Calculated properties

When a (110)-oriented slab of Ta5W4Ru (about 9 Å thick, with Co for the outermost Ru) is calculated with r2SCAN meta-GGA, the density of states within about 0.2 eV of the Fermi level is 0.786 states/eV per atom.

We ran r2SCAN meta-GGA on the (10-10) surface of YbFe2 (space group P63/mmc) (8.6 Å film) (remark: 4f moments left out) and found that its density of states within about 0.2 eV of the Fermi level is 0.796 states/eV per atom, its spin polarisation near the Fermi level is -58.37 % and its largest spin moment on one atom is 2.746 μB.

When the (110) surface of Fr2NbBr6 (space group Fm-3m) (15.2 Å film) is calculated with HSE06 hybrid DFT, the density of states within about 0.2 eV of the Fermi level is 0.574 states/eV per atom.

We ran DFT (PBEsol) on the (10-10) surface of Mg3CuAl3Ge2 (space group P-62m) (11.6 Å film) and found that its density of states within about 0.2 eV of the Fermi level is 0.279 states/eV per atom.

When TaW5Mo (space group Fmm2) is calculated with BEEF-vdW, the density of states within about 0.2 eV of the Fermi level is 0.417 states/eV per atom.

We ran DFT-LDA on the (11-20) surface of V3Mo2 (space group R-3m) (6.3 Å film) and found that its density of states within about 0.2 eV of the Fermi level is 1.335 states/eV per atom.

We ran DFT (PBEsol) on Ti4InSbN2 (space group P-6m2) and found that its density of states within about 0.2 eV of the Fermi level is 0.679 states/eV per atom, its shear modulus (Hill average) is 69.17 GPa, its Young's modulus (Hill average) is 179.8 GPa, its elastic constant C11 is 225.2 GPa, its elastic constant C12 is 129.0 GPa and its elastic constant C13 is 96.08 GPa.

When the (110) surface of VWGe4 (space group C2/m) (9.1 Å film) is calculated with r2SCAN meta-GGA, the density of states within about 0.2 eV of the Fermi level is 0.550 states/eV per atom.